First-principles data

Formula & Space group & System & Theory & Remark & Result \\
\hline
bixbyite In$_{2}$O$_{3}$ & - & F in an interstitial position, minimum-energy configuration at every charge state & HSEsol & the same atoms are lower as another defect; not checked against measurements & donor level (+1/0) above E$_{v}$ 0.20 eV; pressure coefficient of the (+1/0) transition level relative to the valence band maximum -6 meV/GPa; d(E$_{C}$ − E$_{T}$)/dp, +1/0 level 40 meV/GPa \\
an adatom of Ti on free-standing monolayer PdSe2 (pentagonal) & - & - & r2SCAN+rVV10 & an unsure charge correction; such values missed their lab check & double acceptor level (-1/-2) above E$_{v}$ 2.19 eV; double acceptor level (-1/-2) below E$_{c}$ -0.58 eV; ε(-1/-2) vs. vacuum -3.42 eV \\
cubic InP & F$\bar{4}$3m & Zr replacing In & r2SCAN+rVV10 with HSE06 band edges + a polaron self-interaction correction & less sure for a partly filled d or f shell; this method missed its lab check & donor level (+1/0) above E$_{v}$ 1.36 eV; donor level (+1/0) below E$_{c}$ 0.05 eV \\
monoclinic O$_{2}$Zr & P2$_{1}$/c & Cl replacing O, 4e Wyckoff site with mixed coordination by zirconium (3) and oxygen (1), ⟨d⟩ = 2.21 Å over all neighbours & DD-RSH-CAM & a lower state may be missing; a charge may not be stable; this method missed its lab check & donor level (+1/0) above E$_{v}$ 5.74 eV; donor level (+1/0) below E$_{c}$ 0.55 eV; acceptor level (0/-1) above E$_{v}$ 5.80 eV; acceptor level (0/-1) below E$_{c}$ 0.49 eV \\
4H-CSi & - & Nb replacing C, 2a site, CN = 4 (Si), d$_{avg}$ = 1.89 Å & G0W0 from r2SCAN + r2SCAN relaxation energies & less sure for a partly filled d or f shell; the host's gap may be too narrow; not converged with the cell's size; not checked against measurements & double donor level (+2/+1) above E$_{v}$ 1.44 eV \\
cassiterite (O$_{2}$Sn) & - & Cu in an interstitial position & HSE06 + a hydrogenic model with r2SCAN's band mass & a lower state may be missing; less sure for a partly filled d or f shell; the host's gap may be too narrow; this method missed its lab check & donor level (+1/0) above E$_{v}$ 2.84 eV; donor level (+1/0) below E$_{c}$ 0.03 eV \\
β-Ga$_{2}$O$_{3}$ & - & Be replacing Ga, 4i Wyckoff site, 4 O neighbours, mean distance 1.85 Å & HSE06 & a charge may not be stable; the host's gap may be too narrow; not checked against measurements & triple donor level (+3/+2) above E$_{v}$ 0.16 eV; triple donor level (+3/+2) below E$_{c}$ 4.06 eV \\
Re on Mo's site beside an adatom of H in free-standing monolayer 2H-MoSe2 & - & - & r2SCAN+rVV10 & the carrier is lower when delocalised; the same atoms are lower as another defect; such values missed their lab check & acceptor level (0/-1) above E$_{v}$ 2.05 eV; acceptor level (0/-1) below E$_{c}$ -0.48 eV; ε(0/-1) vs. vacuum -3.53 eV \\
cubic diamond (C) & - & F substitutional, minimum-energy configuration at every charge state & HSE06 & - & donor level (+1/0) above E$_{v}$ 1.25 eV; pressure coefficient of the (+1/0) transition level relative to the valence band maximum 5 meV/GPa; d(E$_{C}$ − E$_{T}$)/dp, +1/0 level 1 meV/GPa \\
intralayer interstitial Fe in free-standing monolayer MoTe$_{2}$ (2H phase) & - & - & r2SCAN+rVV10+SOC & such values missed their lab check & acceptor level (0/-1) above E$_{v}$ 1.11 eV; acceptor level (0/-1) below E$_{c}$ -0.08 eV; ε(0/-1) vs. vacuum -3.83 eV; double acceptor level (-1/-2) above E$_{v}$ 1.84 eV; double acceptor level (-1/-2) below E$_{c}$ -0.80 eV; ε(-1/-2) vs. vacuum -3.11 eV \\
low quartz (O$_{2}$Si) & - & Zn replacing Si, spin magnetic moments of 1 and 0 μB in charge states -1 and -2, respectively & DD-r2SCAN & - & double acceptor level (-1/-2) above E$_{v}$ 5.02 eV; double acceptor level (-1/-2) below E$_{c}$ 5.56 eV \\
an adatom of Ni on free-standing monolayer phosphorene & - & - & r2SCAN+rVV10 & such values missed their lab check & donor level (+1/0) above E$_{v}$ -0.29 eV; donor level (+1/0) below E$_{c}$ 1.33 eV; ε(+1/0) vs. vacuum -5.49 eV \\
2H-MoS$_{2}$ & P6$_{3}$/mmc & Bi replacing Mo & G0W0 from r2SCAN + r2SCAN+rVV10 relaxation energies & spin-orbit coupling matters here, and is left out; not converged with the cell's size; not checked against measurements & acceptor level (0/-1) above E$_{v}$ 0.53 eV \\
o-HfO$_{2}$ & Pca2$_{1}$ & Cr replacing Hf & r2SCAN with HSE06 band edges & less sure for a partly filled d or f shell; a charge may not be stable; the carriers may be the host's own; the host's gap may be too narrow; this method missed its lab check & transition level (-2/-4) above E$_{v}$ 5.86 eV; transition level (-2/-4) below E$_{c}$ 0.23 eV \\
sinoite (N$_{2}$OSi$_{2}$) & - & Al replacing Si, spin magnetic moments of 1 and 0 μB in charge states 0 and -1, respectively & HISS & this method missed its lab check & acceptor level (0/-1) above E$_{v}$ 1.23 eV; acceptor level (0/-1) below E$_{c}$ 6.20 eV \\
Se-site B in free-standing InSe single layer & - & - & dielectric-dependent range-separated hybrid r2SCAN & the defect holds the carrier little better than the perfect sheet does; such values missed their lab check & double donor level (+2/+1) above E$_{v}$ 0.02 eV; double donor level (+2/+1) below E$_{c}$ 3.16 eV; ε(+2/+1) vs. vacuum -6.92 eV \\
substitutional Ge on the Sn site in freestanding 1T-SnSe$_{2}$ monolayer & - & - & dielectric-dependent range-separated hybrid r2SCAN & such values missed their lab check & transition level (+2/0) above E$_{v}$ 0.49 eV; transition level (+2/0) below E$_{c}$ 1.87 eV; ε(+2/0) vs. vacuum -6.55 eV \\
N substituting for Cl in an isolated β-ZrNCl monolayer & - & - & rev-vdW-DF2 & one charge is never the lowest in HSE06 (negative U); such values missed their lab check & acceptor level (0/-1) above E$_{v}$ 1.68 eV; acceptor level (0/-1) below E$_{c}$ 0.23 eV; ε(0/-1) vs. vacuum -5.20 eV; double acceptor level (-1/-2) above E$_{v}$ 1.16 eV; double acceptor level (-1/-2) below E$_{c}$ 0.75 eV; ε(-1/-2) vs. vacuum -5.71 eV \\
diamond-cubic Ge & - & Ta in an interstitial position & r2SCAN with HSE06 band edges & an unsure finite-size correction; a lower state may be missing; spin-orbit coupling matters here, and is left out; less sure for a partly filled d or f shell; this method missed its lab check & donor level (+1/0) above E$_{v}$ 0.52 eV; donor level (+1/0) below E$_{c}$ 0.24 eV \\
β-N$_{4}$Si$_{3}$ & - & Si vacancy, spin magnetic moments of 1 and 0 μB in charge states -1 and -2, respectively & HISS & this method missed its lab check & double acceptor level (-1/-2) above E$_{v}$ 2.23 eV; double acceptor level (-1/-2) below E$_{c}$ 4.39 eV \\
corundum (Al$_{2}$O$_{3}$) & - & Ta replacing Al & HSE06 & spin-orbit coupling matters here, and is left out; less sure for a partly filled d or f shell; the host's gap may be too narrow & double donor level (+2/+1) above E$_{v}$ 4.41 eV; double donor level (+2/+1) below E$_{c}$ 3.70 eV; donor level (+1/0) above E$_{v}$ 5.50 eV; donor level (+1/0) below E$_{c}$ 2.61 eV; acceptor level (0/-1) above E$_{v}$ 6.74 eV; acceptor level (0/-1) below E$_{c}$ 1.37 eV \\
an adatom of H on free-standing monolayer 1T-PtS2 & - & - & dielectric-dependent range-separated hybrid r2SCAN & such values missed their lab check & donor level (+1/0) above E$_{v}$ 1.51 eV; donor level (+1/0) below E$_{c}$ 1.65 eV; ε(+1/0) vs. vacuum -5.76 eV; acceptor level (0/-1) above E$_{v}$ 2.41 eV; acceptor level (0/-1) below E$_{c}$ 0.75 eV; ε(0/-1) vs. vacuum -4.86 eV \\
2H-S$_{2}$W & - & Ti in an interstitial position & DD-RSH-CAM & a lower state may be missing; a less sure level; less sure for a partly filled d or f shell; a charge may not be stable; this method missed its lab check & double donor level (+2/+1) above E$_{v}$ 1.24 eV; double donor level (+2/+1) below E$_{c}$ 0.38 eV \\
alpha-quartz GeO2 & P3121 & interstitial Si & G0W0 from r2SCAN + r2SCAN relaxation energies & a lower state may be missing; an unsure finite-size correction; a charge may not be stable; the host's gap may be too narrow; the carriers probably lie mostly on the host's atoms; the guest may have taken a host atom's site; not converged with the cell's size; not checked against measurements & transition level (+4/+3) above E$_{v}$ 2.03 eV; triple donor level (+3/+2) above E$_{v}$ 1.86 eV \\